Computed values

Within scalar-relativistic r2SCAN, an isolated pair of neutral Ag and Sn atoms (lowest electronic state found) is found to have a highest occupied orbital energy (2.4 Å apart) of -4.25 eV. interstitial C near the interface of SiO2 with the polar 4H-SiC faces, (0001) and (000-1) (4.2 Å deep in the 4H-SiC from interface 1, Si face (0001) in contact with SiO2, bonds to 1 C + 2 Si in charge state +2, to 1 C + 3 Si in charge state -2) was studied in HISS (remark: one site in one model; a lower state of another sort isn't counted; the same calculation in HSE06 missed its lab check), where its effective correlation energy U (charge +1) equals 0.82 eV.